DFT results

Calculations on a substitutional Mo impurity at the vanadium site in Mg3O8V2 in R-3m, no. 166 with r2SCAN with HSE06 band edges yield an ε(0/1+) − Ev of 3.91 eV and an Ec − ε(0/1+) of 1.07 eV.
Calculations on a (013)-oriented HgINO3 surface in Pnma, no. 62 (top layer half a layer of I, then half a layer of O, half a layer of O, half a layer of N, half a layer of O, half a layer of Hg, half a layer of Hg, half a layer of O, half a layer of N, half a layer of O, half a layer of O, half a layer of I and I) with r2SCAN+rVV10 yield a surface energy γ of 0.25 J/m^2.
With r2SCAN, we obtain for a self-trapped hole in LiCaTmF6 in P42nm an E_trap of 2.21 eV, an energy level above the valence band maximum of 4.60 eV, a strain energy of the distorted lattice of 2.39 eV and a hopping barrier of 0.58 eV.
With r2SCAN, we obtain for a (100)-oriented FNZr surface in P2_1/c, no. 14 (top layer F, then Zr) an outward relaxation of surface F atoms relative to the slab center of -0.10 Å.
Calculations on a (001)-oriented Cs2MoS4 surface in Pnma, no. 62 (top layer Cs, then 2 S) with r2SCAN+rVV10 yield a surface energy γ of 0.20 J/m^2.
Calculations on the (01-1) surface of Ti3Te5 in P-1 (ending in Ti over 5 Te, Ti and 3 Ti and, on the other side, ending in 5 Te over Ti and 3 Ti) with r2SCAN+rVV10 yield a mean surface excess energy per unit area of 0.51 J/m^2 and a mean tensile surface stress averaged over in-plane directions of 0.0 N/m.
Calculations on a (11-20)-oriented CdGa4P4S surface in R3m, no. 160 (top layer CdGa4P4S, then CdGa4P4S) with r2SCAN yield a calculated band gap at the surface of 1.51 eV.
With r2SCAN, we obtain for the (010) surface of CuSeO3 in P-1 (ending in O over O and Cu) a calculated band gap at the surface of 1.00 eV.
Calculations on a substitutional As atom paired with the C self-interstitial in diamond (C) with HSE06 yield a total magnetization for charge state q = +2 of 1 μ_B, a total magnetization for charge state q = 0 of 1 μ_B and a total magnetization for charge state q = -1 of 0 μ_B.
With r2SCAN, we obtain for a (0001)-oriented AlCuPdSr surface in R3m, no. 160 (top layer Sr, then Pd) a work function φ of 3.04 eV.
Calculations on a substitutional N impurity at the O site paired with an Al vacancy defect in α-Al2O3 with HSE06 (remark: N_O–v_Al(-4) may not be converged; N_O–v_Al can rearrange into a lower defect) yield a total magnetization for charge state q = -4 of 0 μ_B.
With PBE0, we obtain for a substitutional In impurity at the Ga site paired with a substitutional Zn impurity at the Ga site in monoclinic Ga2O3 an ε(0/1+) − Ev of 1.01 eV and an ε(1-/0) − Ev of 1.33 eV.